[r2SCAN+rVV10] (0001) surface of β-Si3N4 terminated by NH2 (6.0 nm⁻²) and NH (6.0 nm⁻²), etch step (*N)2(*NH)SiCl + HF(g) + H2O(g) → (*N)2SiClF···*NH2 + H2O(g) (HF adding across the Si-N back bond (to *NH), with H2O as the proton's relay), 1.50 nm² surface cell (remark: not checked against measurements; other bonds change too): reaction energy from separated reactants to separated products = -1.10 eV
[r²SCAN] a-Ga-Zn-O (cation ratio Ga:Zn = 1:2), O atom (of a hydroxyl; neighbours Zn at 1.92 Å (which has 4 O), Zn at 2.01 Å (4 O), Zn at 2.09 Å (5 O); H at 1.038 Å; 1.04 Å from the defect) at interstitial H (charge -1; as a hydroxyl; nearest metals Zn at 2.2 Å, Zn at 2.4 Å, Zn at 2.4 Å, Zn at 2.5 Å and Zn at 2.6 Å) (remark: such values missed their lab check; a learned potential made the glass; metals trap two of the electrons, and in HSE06 such forms are almost never as stable as charge +1; includes a lasting rearrangement of the glass): ¹⁷O quadrupole coupling C_Q (eQV_zz/h) = 3.42 MHz, electric-field-gradient (EFG) asymmetry η = 0.16
[rev-vdW-DF2] one Ni atom replacing one Al atom 5.7 Å under the Al-terminated (100) face of NiAl: vertical position of Ni above the clean surface's outermost atoms = -5.72 Å, deviation of the nickel atom from the regular lattice position = 0.01 Å, distance from the Ni atom to its nearest Ni neighbor = 2.50 Å, closest nickel–aluminum contact distance = 2.77 Å, atoms-in-molecules (AIM) charge of nickel = -0.21 e, maximum host-atom displacement = 0.10 Å
[r²SCAN] a-Ga-Zn-O (cation ratio Ga:Zn = 1:5), Zn atom (neighbours O at 1.96, 1.98 and 1.99 Å; H at 1.67 Å; nearest metal Zn at 2.96 Å; 1.67 Å from the defect) at interstitial H (charge -1; as H on metal; nearest metals Zn at 1.7 Å, Zn at 1.8 Å, Zn at 2.9 Å, Zn at 3.0 Å and Ga at 3.1 Å) (remark: such values missed their lab check; a learned potential made the glass; usually not the lowest form at this charge): ⁶⁷Zn quadrupole coupling C_Q (eQV_zz/h) = 14.6 MHz, electric-field-gradient (EFG) asymmetry η = 0.13